Computed values

Calculations on AuZnAs (space group F-43m, No. 216) with r2SCAN yield a density of states within about 0.4 eV of the Fermi energy of 0.276 states/eV per atom.
Calculations on Fe₆PtNi (space group P4/mmm, No. 123) (P4/mmm ordering, 33% unlike pairs) with PBEsol+SOC yield a density of states within about 0.4 eV of the Fermi energy of 1.045 states/eV per atom, a max. atomic spin moment m_s of 2.659 μ_B and a highest atom-resolved orbital moment m_L in absolute value of 0.095 μ_B.
Calculations on CdHg₂S₂Se (space group Cmc2₁, No. 36) with r2SCAN (remark: doubtful: the gap is so narrow that the bands may be inverted) yield an electron effective mass m* of 0.03 m0.
Calculations on C₅FeO₅ (space group C2/c, No. 15) (at a pressure of 4 GPa) with r2SCAN+D3(BJ) (remark: doubtful: two programs disagree under rVV10) yield an electron effective mass m* of 3.47 m0.
With PBEsol, we obtain for ZrVCu₂Sn₄ (space group P4mm, No. 99) a c33 of 156.9 GPa, a c44 of 37.39 GPa, a Poisson's ratio (Hill) of 0.313, a longitudinal acoustic velocity (polycrystalline average) of 4.505 km/s, a S-wave velocity of the polycrystalline material of 2.350 km/s and a θ_D from elastic constants of 296.2 K.
With MS0, we obtain for Pb₃CdS₄ (space group Imma, No. 74) an electron effective mass m* of 0.27 m0.
With PBEsol, we obtain for HfZr₂Mn₃ (space group P-3m1, No. 164) (ferromagnetic configuration) a volume per atom of 15.5 Å3/atom.
With PBEsol, we obtain for CrBi4Te7 (space group C2/m) (-0.8% biaxial strain in the (010) plane) a net magnetization of 0.33 Bohr magnetons per atom.